First-principles data

TlSn2Br5 (thallium tin bromide) (space group #140), (001) surface plane, half a plane of Sn2Br termination above 2 Br by r2SCAN+rVV10 → outer atoms move out from slab middle (Br) 0.32 Å
Cs2Al2O(PO4)2 (space group P-1), (1-10) surface, ending in O over Cs and P by r²SCAN → outer atoms move out from slab middle (O) -0.01 Å
CuGaSSe(010) (space group #9), Cu termination above GaSeS by r²SCAN → outer atoms move out from slab middle (Cu) -0.62 Å
As2PY3(10-12) (space group #164), As2PY3 termination above As2PY3 by r²SCAN → outer atoms move out from slab middle (Y) -0.10 Å, outer atoms move out from slab middle (As) 0.08 Å, outer atoms move out from slab middle (P) -0.01 Å
Sr2FeUO6 (space group P21/c), (001) surface, ending in half a plane of Sr2O2 over 2 O by r2SCAN+U → outer atoms move out from slab middle (Sr) -0.30 Å, outer atoms move out from slab middle (O) -0.08 Å
Ni2ZrSn (space group Fm-3m), (111) surface, ending in half a plane of Sn over Ni by r²SCAN → outer atoms move out from slab middle (Sn) -0.14 Å
ZrMo2O8 (zirconium molybdate) (space group #12), (001) surface plane, O termination above Mo by r2SCAN+rVV10 → outer atoms move out from slab middle (O) -0.03 Å
LiO6SbW(110) (space group #60), LiO termination above O by r²SCAN → outer atoms move out from slab middle (O) -0.19 Å, outer atoms move out from slab middle (Li) -0.45 Å
La-Co-Al compound La3Co2Al3 (space group #12), (20-1) surface plane, half a plane of La termination above La and Al by r²SCAN → outer atoms move out from slab middle (La) -0.16 Å
YNiGe3 (yttrium nickel germanide) (space group #65), (001) surface plane, half a plane of YGe termination above NiGe2 by r²SCAN → outer atoms move out from slab middle (Y) -0.24 Å, outer atoms move out from slab middle (Ge) 0.11 Å
Fe3SnGe (iron tin germanide) (space group #166), (01-12) surface plane, FeGe termination above 2 Fe by r²SCAN → outer atoms move out from slab middle (Ge) 0.15 Å, outer atoms move out from slab middle (Fe) -0.01 Å
zircon-type dysprosium chromate(100), O termination above DyCrO2 by r²SCAN → outer atoms move out from slab middle (O) -0.02 Å
TbMoO4F (space group P21/c), (010) surface, ending in O over O by r²SCAN → outer atoms move out from slab middle (O) -0.09 Å
Sr-In compound Sr3In11 (space group #71), (100) surface plane, Sr3In11 termination above Sr3In11 by r²SCAN → outer atoms move out from slab middle (Sr) -0.06 Å
K2GeF6 (potassium fluorogermanate) (space group #164), (10-10) surface plane, K termination above F by r²SCAN → outer atoms move out from slab middle (K) -0.22 Å
V-Rh compound VRh (space group #65), (110) surface plane, Rh termination above V by r²SCAN → outer atoms move out from slab middle (Rh) -0.08 Å
C2H3KS3 (space group P21/c), (001) surface, ending in H over S by r2SCAN+rVV10 → outer atoms move out from slab middle (H) -0.11 Å
Rh-Zn compound RhZn13 (space group #12), (100) surface plane, Zn termination above 2 Zn by r²SCAN → outer atoms move out from slab middle (Zn) -0.26 Å
Ag2BaMgO8V2(11-20) (space group #147), half a plane of O termination above half a plane of O and O by r²SCAN → outer atoms move out from slab middle (O) -0.04 Å
PSbSr3(100) (space group #62), 2 Sr termination above Sb by r2SCAN+rVV10 → outer atoms move out from slab middle (Sr) -0.49 Å
tetragonal yttrium oxyfluoride(001), F termination above Y by r²SCAN → outer atoms move out from slab middle (F) -0.23 Å
BaMg2Sb2 (barium magnesium antimonide) (space group #164), (10-11) surface plane, Mg termination above Sb by r2SCAN+rVV10 → outer atoms move out from slab middle (Mg) -0.48 Å
ThCr2Si2-type As2BaCo2(103) (space group #139), Co termination above As by r²SCAN → outer atoms move out from slab middle (Co) -0.34 Å
BaSrNb4O12 (SBN50) (space group #123), (001) surface plane, half a plane of BaO2 termination above Nb2O4 by r²SCAN → outer atoms move out from slab middle (Ba) 0.10 Å, outer atoms move out from slab middle (O) 0.01 Å